{"compound": "In2SeS", "space_group": "P3m1", "system": "P3m1 configuration, 33% heteroatomic pairs", "method": "r2SCAN+D3(BJ)-ATM", "total energy minus that of the P-6m2 configuration in which 33% of pairs are unlike [meV/atom]": -0.011}
{"compound": "Al2SeS", "space_group": "P3m1", "system": "P3m1 order with 0% unlike pairs", "method": "r2SCAN+D3(BJ)", "total energy minus that of the P-6m2 configuration in which 33% of pairs are unlike [meV/atom]": -0.028}